Simulation summary

Compound & Space group & Method & Formation enthalpy [eV/atom] \\
\hline
Sr3AcFe2O8 & Amm2 & r²SCAN+U & -2.71 \\